thermal ALD of TaSi2 on Si-terminated TaSi2(10-12) from TaBr5, then SiH2Cl2, doses: 10 Pa for 2 s then 100 Pa for 10 s, with 5 s purges
functional: a mean-field microkinetic model on RPBE//rev-vdW-DF2 (worse than guessing on published processes)
remark: this model missed its lab check; some by-products' volatility is assumed; no growth of TaSi2; that may be false, as this functional puts deposition too far uphill
net Si gain per ALD cycle at a substrate temperature of 100 °C: 0.00 atoms/nm²
net Ta gain per ALD cycle at a substrate temperature of 100 °C: 0.00 atoms/nm²
net Si gain per ALD cycle at a substrate temperature of 200 °C: 0.00 atoms/nm²
net Ta gain per ALD cycle at a substrate temperature of 200 °C: 0.00 atoms/nm²
net Si gain per ALD cycle at a substrate temperature of 300 °C: 0.079 atoms/nm²
net Ta gain per ALD cycle at a substrate temperature of 300 °C: 0.039 atoms/nm²

thermal atomic layer deposition of TiSi$_2$ from Ti[CH$_3$CH(CH$_3$)O]4 and then SiH$_3$Cl on the silicon-terminated C54-TiSi$_2$(111) surface, doses: 10 Pa for 2 s then 100 Pa for 10 s, with 5 s purges
functional: a mean-field microkinetic model on rev-vdW-DF2 (worse than guessing on published processes)
remark: this model missed its lab check; the model has no sink for the precursor's carbon, so any that stays limits growth; saturation is unsure, as dense layers rebuild the surface; no growth of TiSi2, with solid SiC favoured; that may be false, as this functional puts deposition too far uphill
net Si gain per ALD cycle at a substrate temperature of 200 °C: 0.00 atoms/nm²
net Ti gain per ALD cycle at a substrate temperature of 200 °C: 0.00 atoms/nm²
net Si gain per ALD cycle at a substrate temperature of 300 °C: 0.00 atoms/nm²
net Ti gain per ALD cycle at a substrate temperature of 300 °C: 0.00 atoms/nm²
net Si gain per ALD cycle at a substrate temperature of 400 °C: 0.00 atoms/nm²
net Ti gain per ALD cycle at a substrate temperature of 400 °C: 0.00 atoms/nm²

thermal ALD process for WSi$_2$ with WCl$_5$ as the first precursor and SiH$_3$Cl as the second reactant on Si-terminated tetragonal WSi$_2$(112), doses: 10 Pa for 2 s then 100 Pa for 10 s, with 5 s purges
functional: a mean-field microkinetic model on optB88-vdW//rev-vdW-DF2 (worse than guessing on published processes)
remark: this model missed its lab check; some by-products' volatility is assumed; saturation is unsure, as dense layers rebuild the surface; self-limited growth; the amount may depend on the film's assumed reach
net Si gain per ALD cycle at a substrate temperature of 400 °C: 16 atoms/nm²
net W gain per ALD cycle at a substrate temperature of 400 °C: 7.8 atoms/nm²